Calculated properties

tetragonal TiBaO3 (space group P4mm), Ir_Ba center / r²SCAN (remark: the perfect host is probably unstable at 0 K) / nearest-neighbour distance d_NN of Ir (neighbour: O), charge +5 1.70 angstrom / distance of the Ir atom from the lattice site, charge +5 0.98 angstrom / nearest-neighbour distance d_NN of Ir (neighbour: O), charge +4 1.74 angstrom / distance of the Ir atom from the lattice site, charge +4 0.95 angstrom / nearest-neighbour distance d_NN of Ir (neighbour: O), charge +3 1.93 angstrom / distance of the Ir atom from the lattice site, charge +3 0.96 angstrom